With r2SCAN, we obtain for ZrNiSi2 (Pmc21) ((100)-plane biaxial strain: +1.5%) a maximum first-shell Zr–neighbour separation r_max of 3.136 Å and a strain perpendicular to the (100) plane of -1.508 %. Calculations on Pt with LDA yield a C44 of 80.52 GPa. As measured, Pt (Fm-3m) has a C44 of 76.5 GPa (single crystal, 300 K). With PET-OMat-S (machine-learned potential), we obtain for ordered In0.5Ga0.5 (R-3m) a volume of 23.6 Å³ per atom. With MACE-MPA-0 (machine-learned potential), we obtain for AuCuZn2Si2 (F222) (remark: without LO-TO splitting) a top zone-centre optical mode of 340 cm⁻¹. Calculations on NaYGe2O6 (P4/mmm) (under 4 GPa) with HSE06@PBE yield a calculated E_g of 2.98 eV. With PBEsol, we obtain for a sheet of YOCl an avg. NN distance r_NN of 2.473 Å, a vertical distance between the top and bottom atoms of 5.241 Å, an a-axis length of 3.740 Å and an average of the 4 shortest interatomic distances from the Y site of 2.197 Å. Calculations on Ge with LDA yield a bulk modulus B of 73 GPa. Experiment gives it a bulk modulus of 77 GPa (diamond structure, single crystal). Calculations on demicheleite-(Br) (BiSBr) (Pnma) (+2.25% uniaxial strain along [010], other dimensions held) with LDA yield a m_e* of 0.37 m₀.